Simulation summary

At the r2SCAN+rVV10 with independent particles and HSE06's gap, at long wavelengths level, NbBrCl3 [C2/m] shows an IPA birefringence Δn(0) in the static limit of 0.347 and a static refractive index in the independent-particle approximation of 2.28. According to r2SCAN with independent particles and HSE06's gap, at long wavelengths, Sn5O2(PO4)2 [C2] has an IPA birefringence Δn(0) in the static limit of 0.102 and a static refractive index in the independent-particle approximation of 2.05.